First-principles data

Compound, Case, Method, Remark, Result
isolated Kr⁰–Rb⁰ atom pair, "lowest state found, classical two-body scattering using the repulsive portion of V(R), COM collision energy", scalar-relativistic CCSD(T), not checked against measurements, momentum-transfer cross section (at 100 eV) 5.35 Å²; momentum-transfer cross section (at 300 eV) 3.05 Å²; momentum-transfer cross section (at 1000 eV) 1.53 Å²; momentum-transfer cross section (at 3000 eV) 0.803 Å²
isolated Ga⁰–Ag⁰ atom pair, "lowest state found, classical two-body scattering using the repulsive portion of V(R), COM collision energy", scalar-relativistic r2SCAN, not checked against measurements, momentum-transfer cross section (at 100 eV) 4.39 Å²; momentum-transfer cross section (at 300 eV) 2.82 Å²; momentum-transfer cross section (at 1000 eV) 1.52 Å²; momentum-transfer cross section (at 3000 eV) 0.813 Å²
an isolated pair of neutral Ca and Hg atoms, "lowest electronic state found, classical scattering by the repulsive part of the potential, by centre-of-mass energy", scalar-relativistic r2SCAN, not checked against measurements, momentum-transfer cross section (at 100 eV) 4.64 Å²; momentum-transfer cross section (at 300 eV) 2.85 Å²; momentum-transfer cross section (at 1000 eV) 1.57 Å²; momentum-transfer cross section (at 3000 eV) 0.822 Å²
He + He system (two neutral atoms in free space), "lowest state found, classical two-body scattering using the repulsive portion of V(R), COM collision energy", scalar-relativistic Hartree-Fock, the same calculation in r2SCAN missed its lab check on noble gases' repulsion below 80 eV, momentum-transfer cross section (at 100 eV) 0.310 Å²; momentum-transfer cross section (at 300 eV) 0.0826 Å²